{"formula": "bond scission in adsorbed SiBr3I yielding SiBr3* + I* on the Si/Ti-terminated (131) plane of the C54 polymorph of TiSi2 (Miller indices for a < b < c)", "xc": "harmonic transition-state theory on RPBE//rev-vdW-DF2", "remark": "an adsorbate has partly split; it probably has a faster way to split; no saddle, as the path falls straight to the products", "log10 of the rate constant of the forward reaction in s⁻¹ at 200 °C": 12.5, "log10 of the rate constant of the forward reaction in s⁻¹ at 300 °C": 12.5, "log10 of the rate constant of the forward reaction in s⁻¹ at 400 °C": 12.5}
{"formula": "silicon-I", "case": "N–Ge complex (N(i)–Ge(Si)), overall spin moment 0 μB when the defect charge is +1, 1 μB when it is 0", "xc": "HISS", "remark": "such values missed their lab check", "vertical emission energy for radiative electron capture at charge state +1 [eV]": 0.63, "vertical excitation energy from the defect level to the CBM, initial charge state 0 [eV]": 0.94, "vertical photoluminescence energy for hole capture at charge 0 [eV]": 0.48, "E_abs for hole photoemission to the valence band from q = +1 (vertical) [eV]": 0.79}
{"formula": "reaction Al(CH3)2Cl* → Al(CH3)Cl* + CH3* on Al-terminated γ-TiAl(110) precovered with 17.5 Al per nm²", "case": "supercell area of 1.37 nm²", "xc": "r2SCAN+rVV10//rev-vdW-DF2", "remark": "the same calculation in rev-vdW-DF2 missed its lab check on clean surfaces' barriers; an adsorbed state may be short-lived; the barrier may be too high, as the path starts above the reactants' lowest state; the slab's lower magnetic state isn't used", "transition-state energy relative to the adsorbed reactant [eV]": 0.53}
{"formula": "gas-phase proton-transfer reaction SiCl3OH + H2O → SiCl2(OH)2 + HCl", "xc": "CCSD(T)//ωB97X-D3(BJ)", "ΔrH(298 K) [kJ mol⁻¹]": -23.7}
{"formula": "amorphous oxide with a metal composition of In:Ga:Zn = 1:1:4", "case": "Zn atom (bonded to 4 O; to 5 O without the defect; 2.42 Å from the defect) at an O vacancy holding two H (charge +2; as one H on metal and a hydroxyl; the missing O was bonded to 1 In, 1 Ga and 2 Zn; nearest metals Ga at 1.9 Å, Zn at 2.0 Å, In at 2.6 Å, Ga at 3.3 Å and Zn at 3.5 Å)", "xc": "LAK on r2SCAN geometries", "remark": "such values missed their lab check; a learned potential made the glass; the structure isn't a minimum in HSE06", "nuclear quadrupole coupling constant C_Q of ⁶⁷Zn [MHz]": -17.4}
{"formula": "adsorbed H2O → adsorbed OH + adsorbed H on θ-CuAl2(101) with Al/Cu termination", "xc": "harmonic transition-state theory on RPBE//rev-vdW-DF2", "log10 of the rate constant of the forward reaction in s⁻¹ at 200 °C": 9.2, "log10 of the rate constant of the forward reaction in s⁻¹ at 300 °C": 9.8, "log10 of the rate constant of the forward reaction in s⁻¹ at 400 °C": 10.3, "lg(k_rev/s⁻¹) at 300 °C, site-normalised, unit coverages": 2.3, "log10 γ at 300 °C, γ = reaction probability per gas-surface collision": -4.1}
{"formula": "single Bi adatom at a close-packed step on the Ir(100) surface", "xc": "RPBE", "remark": "the same calculation in r2SCAN+rVV10 missed its lab check on barriers", "Ea for hopping on the upper terrace [eV]": 0.843, "diffusion barrier for hopping along the lower step edge [eV]": 0.479, "step-down diffusion barrier via the hopping mechanism, relative to the upper-edge site [eV]": 1.095, "ΔEES for the hopping mechanism, ETS(descent) − ETS(terrace) [eV]": 0.221}
{"formula": "4H-SiC", "sg": "P63mc", "case": "S on C's site next to interstitial F, 4H polytype, charge 0, spin 1/2, on the hexagonal site of C, about Cs symmetry, nucleus: Si with 3 C at 1.84 to 1.85 Å and 1 S at 2.16 Å, with the most spin", "xc": "HSE06 hybrid DFT", "remark": "probably depends on the cell's size; the isotropic part lacks core polarization", "²⁹Si A-tensor principal component of least magnitude [MHz]": -20.7, "²⁹Si hyperfine parameter A2 (principal values ordered by magnitude) [MHz]": -20.9, "²⁹Si principal hyperfine coupling constant of largest magnitude [MHz]": -83.4}
{"formula": "substitutional fluorine impurity (F_O) in amorphous In-Ga-Zn-O of composition In:Ga:Zn = 3:1:1", "case": "site: O, original coordination: 3 In (2.06, 2.06, 2.17 Å), Fermi level: CBM, reference states: ½F2 and ½O2", "xc": "r2SCAN meta-GGA", "remark": "a learned potential made the glass; not checked against measurements; one site in one model; it settled at another place or with other bonds; includes a lasting rearrangement of the glass", "defect formation energy E^f[X^q] for q = +1 [eV]": -1.77}
{"formula": "a-InGaO (In:Ga = 1:2)", "case": "In atom (bonded to 5 O and 1 H; to 6 O without the defect; 2.10 Å from the defect) at an O vacancy holding one H (charge +1; as H on metal; the missing O was bonded to 2 In and 1 Ga; nearest metals Ga at 1.7 Å, In at 2.1 Å, In at 2.3 Å, Ga at 3.4 Å and Ga at 3.5 Å)", "xc": "HSE06 on r2SCAN geometries", "remark": "such values missed their lab check, which had only other elements; a learned potential made the glass", "¹¹⁵In NQCC (C_Q) [MHz]": 163}
{"formula": "added fluorine atom in amorphous Ir45Ta55", "case": "one simulation cell, energetically preferred site, three Ta atoms at 2.08, 2.13 and 2.17 Å, ZPE neglected", "xc": "PBEsol on rescaled r2SCAN geometries", "remark": "not checked against measurements; a site's energy may be too low, if the glass itself settled; a most stable site has a host atom moved to another place, and a lower one may have been missed; the search's rougher settings may have chosen the wrong site or path; a learned potential made the glass", "solution energy per atom at the most stable site relative to F2 gas [eV]": -2.90}
{"formula": "2H-phase MoS2 (P63/mmc) with 2% Re-for-Mo substitution (dopant concentration 3.7×10²⁰ cm⁻³)", "case": "layered bulk, neutral dopants in a periodic supercell, undoped r2SCAN+rVV10 lattice parameters, without SOC", "xc": "TASK on r2SCAN+rVV10 geometries", "remark": "not checked against measurements; its carriers are neither clearly free nor bound", "energy of the conduction valley at K relative to the valley between Γ and K (undoped host) [eV]": -0.072}
{"formula": "H-terminated Ge(111) (one H per surface Ge atom)", "case": "etch step (*Ge)GeF3 + HF(g) + NH3(g) → *GeH + GeF4(g) + NH3(g) (HF breaking the last Ge-Ge back bond, with NH3 as the proton's relay; once the site has reacted with 2 HF), cell area 1.25 nm²", "xc": "r2SCAN+rVV10", "remark": "not checked against measurements", "energy of co-adsorption of both molecules prior to reaction (exothermic negative) [eV]": -1.13}
{"formula": "bare (0001) surface of α-Al2O3", "case": "surface Al atom (bonded to 3 O, and to Cl of the adsorbate; 0.3 Å above the adsorbate-free surface's top heavy atom; one of 3 alike) beside reacted WCl6 (split into Cl5OW (with O from the slab, on Al) and Cl (on Al)), adsorbed at an areal density of 0.73/nm²", "xc": "HSE06 ΔSCF on r2SCAN+rVV10 geometries", "remark": "its lab check passed, but had no case like this; its calibration, in a metal, may not carry over; other products may be lower", "Al 2p3/2 binding energy (referenced to the vacuum level of the adsorbate-free surface, calibrated to one measured line) [eV]": 78.56}
{"formula": "Mo(CH3)F5* fragmentation step giving MoF5* + CH3* on an Mo(111) slab", "xc": "RPBE//rev-vdW-DF2", "remark": "this method puts whole depositions too far uphill", "ΔEr (each adsorbed species calculated separately) [eV]": -1.02}
{"formula": "F at an O vacancy near the interface of SiO2 with Si-strained Si0.75Ge0.25(001)", "case": "z = 0.3 Å into Si0.75Ge0.25, with z = 0 at interface 1", "xc": "TASK", "remark": "one site in one model; shallow levels aren't counted", "lowest-energy charge state with the Fermi level at the Si0.75Ge0.25 valence band edge [e]": 1, "equilibrium charge state with EF at the conduction band edge of Si0.75Ge0.25 [e]": -1}